Calculated properties

compound & symmetry & case & method & result \\
\hline
Sn₃GaRh₄Ca₂ & C222, #21 & Bi substituting for Sn (BiSn) (4-fold site), substitution level 1/9 & rMS-RPBEl & DOS near EF (about ±0.4 eV) 0.479 states/eV per atom \\
NbZr₂HfN₄ (110) & P4/mmm, #123 & 4.5-Å-thick slab & HSE03 & DOS near EF (about ±0.2 eV) 0.448 states/eV per atom \\